Calculated properties

EAM (force field) gives PdAu3 (C2/m) (+2.4% biaxial strain in the (100) plane, other dimensions held) an E(ε) − E(0) of 20.25 meV atom⁻¹ and an average in-plane stress (tensile positive) of 7.652 GPa.
PBE predicts that Tl2MgZnH6 (Fm-3m) (+2.4% biaxial strain in the (110) plane, other dimensions held) has an E(ε) − E(0) of 4.744 meV atom⁻¹ and an average in-plane stress (tensile positive) of 2.317 GPa.
PET-OMat-S (machine-learned potential) predicts that In6AsSb5 (P3m1) (+1% biaxial strain in the (0001) plane) has an E(ε) − E(0) of 1.844 meV atom⁻¹ and an average in-plane stress (tensile positive) of 0.817 GPa.
SevenNet-0+D3(BJ) (machine-learned potential) gives ordered HfS1.2Se0.8 (P3m1) ((0001) plane strained biaxially by +2%) an E(ε) − E(0) of 7.746 meV atom⁻¹ and an average in-plane stress (tensile positive) of 2.724 GPa.
PBEsol predicts that yttrium nickel iodide (Y6NiI10) (P-1) (-0.75% [001] uniaxial strain) has an E(ε) − E(0) of 0.273 meV atom⁻¹ and a longitudinal stress in uniaxial tension (+) or compression (−) of -0.333 GPa.
PET-MAD-S 1.6 (machine-learned potential) predicts that lead zirconium titanium oxide (Pb3ZrTi2O9) (Pmm2) ((001) plane strained biaxially by +1%) has an E(ε) − E(0) of 1.611 meV atom⁻¹ and an average in-plane stress (tensile positive) of 1.960 GPa.
PET-MAD-S 1.6 (machine-learned potential) predicts that ordered PbTe0.25Se0.75 (Pm-3m) (-1.2% [111] uniaxial strain) has an E(ε) − E(0) of 0.465 meV atom⁻¹ and a longitudinal stress in uniaxial tension (+) or compression (−) of -0.375 GPa.
GFN1-xTB (tight binding) predicts that WMo3S7Te (P3m1) ((0001) plane strained biaxially by +2%, remaining dimensions unchanged) has an E(ε) − E(0) of 8.552 meV atom⁻¹ and an average in-plane stress (tensile positive) of 3.694 GPa.